{"formula": "SrPdO3", "sg": "Pnma", "xc": "r2SCAN shifted to the HSE06 gap", "real part of the refractive index for E ∥ a at 589 nm": 4.55, "refractive index along the b axis at 589 nm": 4.59, "refractive index along the c axis at 589 nm": 4.48}
{"formula": "ZnIn2Cl8", "sg": "C2/m", "xc": "r2SCAN+rVV10 shifted to the HSE06 gap", "n (λ = 589 nm, E at 37° to a)": 1.85, "refractive index along the b axis at 589 nm": 1.87, "589 nm refractive index for polarization 19° off the c-axis": 1.90}
{"formula": "Rb2AuH", "sg": "Cmcm", "xc": "r2SCAN+rVV10 shifted to the HSE06 gap", "real part of the refractive index for E ∥ a at 589 nm": 2.38, "refractive index along the b axis at 589 nm": 2.72, "refractive index along the c axis at 589 nm": 2.61}
{"formula": "Cs2ZrO3", "sg": "Cmcm", "xc": "r2SCAN shifted to the HSE06 gap", "real part of the refractive index for E ∥ a at 589 nm": 1.83, "refractive index along the b axis at 589 nm": 1.88, "refractive index along the c axis at 589 nm": 1.85}
{"formula": "K3WF8", "sg": "Cmc21", "xc": "r2SCAN+U shifted to the HSE06 gap", "real part of the refractive index for E ∥ a at 589 nm": 1.54, "refractive index along the b axis at 589 nm": 1.54, "refractive index along the c axis at 589 nm": 1.55}
{"formula": "Sr5Mn3O12F", "sg": "P63/m", "xc": "r2SCAN+U shifted to the HSE06 gap", "no(589 nm)": 1.96, "refractive index along the c axis at 589 nm": 1.95}
{"formula": "La4CoCl5", "sg": "C2/m", "xc": "r2SCAN+rVV10 shifted to the HSE06 gap", "589 nm refractive index for polarization 50° off the c-axis": 2.45, "n (λ = 589 nm, E at 16° to a)": 2.74, "refractive index along the b axis at 589 nm": 2.95}
{"formula": "Ag2GeF7", "sg": "C2/c", "xc": "r2SCAN shifted to the HSE06 gap", "index of refraction at 589 nm approximately perpendicular to the bc-plane": 1.48, "refractive index along the b axis at 589 nm": 1.49, "589 nm refractive index for polarization 7° off the c-axis": 1.93}
{"formula": "NaLi4TaO5", "sg": "C2/m", "xc": "r2SCAN shifted to the HSE06 gap", "refractive index along the b axis at 589 nm": 1.83, "589 nm refractive index for polarization 29° off the c-axis": 1.84, "n (λ = 589 nm, E at 48° to a)": 1.86}
{"formula": "SrGa2GeO6", "sg": "C2/c", "xc": "r2SCAN shifted to the HSE06 gap", "refractive index along the b axis at 589 nm": 1.72, "refractive index along a* (λ = 589 nm)": 1.73, "refractive index along the c axis at 589 nm": 1.80}
{"formula": "KAgZn2Cl6", "sg": "C2/c", "xc": "r2SCAN+rVV10 shifted to the HSE06 gap", "n (λ = 589 nm, E at 40° to a)": 1.72, "refractive index along the b axis at 589 nm": 1.73, "589 nm refractive index for polarization 49° off the c-axis": 1.75}
{"formula": "CsTl2Sb2Cl9", "sg": "P-3m1", "xc": "r2SCAN+rVV10 shifted to the HSE06 gap", "no(589 nm)": 2.28, "refractive index along the c axis at 589 nm": 2.29}
{"formula": "Bi4MgTe7", "sg": "P-3m1", "xc": "r2SCAN+rVV10 shifted to the HSE06 gap", "no(589 nm)": 6.53, "refractive index along the c axis at 589 nm": 6.36}
{"formula": "Pr2GeBr2", "sg": "P-3m1", "xc": "r2SCAN+rVV10 shifted to the HSE06 gap", "no(589 nm)": 1.72, "refractive index along the c axis at 589 nm": 3.30}
{"formula": "CaP2S6", "sg": "C2/c", "xc": "r2SCAN shifted to the HSE06 gap", "n (λ = 589 nm, E at 25° to a)": 2.39, "refractive index along the b axis at 589 nm": 2.43, "589 nm refractive index for polarization 11° off the c-axis": 2.52}
{"formula": "BaCoTeO6", "sg": "C2", "xc": "r2SCAN+U shifted to the HSE06 gap", "589 nm refractive index for polarization 13° off the c-axis": 2.05, "n (λ = 589 nm, E at 13° to a)": 2.22, "refractive index along the b axis at 589 nm": 2.25}
{"formula": "C8H12CuN6O6", "sg": "P-1", "xc": "r2SCAN+rVV10 shifted to the HSE06 gap", "589 nm refractive index for polarization 52° off the c-axis": 1.47, "n (λ = 589 nm, E at 38° to a)": 1.89, "refractive index for 589 nm light polarised at an angle of 51° to the b-axis": 1.98}
{"formula": "SrInNbO5", "sg": "C2/c", "xc": "r2SCAN shifted to the HSE06 gap", "refractive index along the b axis at 589 nm": 2.03, "index of refraction at 589 nm approximately perpendicular to the bc-plane": 2.05, "589 nm refractive index for polarization 6° off the c-axis": 2.09}
{"formula": "Co5AlO8", "sg": "R-3m", "xc": "r2SCAN+U shifted to the HSE06 gap", "no(589 nm)": 2.38, "refractive index along the c axis at 589 nm": 2.37}
{"formula": "NaBaGaS3", "sg": "Pnma", "xc": "r2SCAN shifted to the HSE06 gap", "real part of the refractive index for E ∥ a at 589 nm": 2.22, "refractive index along the b axis at 589 nm": 2.15, "refractive index along the c axis at 589 nm": 2.21}
{"formula": "CsNiIrF6", "sg": "Imma", "xc": "r2SCAN+U shifted to the HSE06 gap", "real part of the refractive index for E ∥ a at 589 nm": 1.63, "refractive index along the b axis at 589 nm": 1.68, "refractive index along the c axis at 589 nm": 1.62}
{"formula": "BaGeSe2", "sg": "Pmc21", "xc": "r2SCAN+rVV10 shifted to the HSE06 gap", "real part of the refractive index for E ∥ a at 589 nm": 3.56, "refractive index along the b axis at 589 nm": 2.74, "refractive index along the c axis at 589 nm": 2.93}
{"formula": "Tl6SnBr8", "sg": "R-3", "xc": "r2SCAN+rVV10 shifted to the HSE06 gap", "no(589 nm)": 2.40, "refractive index along the c axis at 589 nm": 2.41}
{"formula": "C12H18N2S4", "sg": "P21/c", "xc": "r2SCAN+rVV10 shifted to the HSE06 gap", "n (λ = 589 nm, E at 46° to a)": 1.68, "refractive index along the b axis at 589 nm": 1.91, "589 nm refractive index for polarization 16° off the c-axis": 1.98}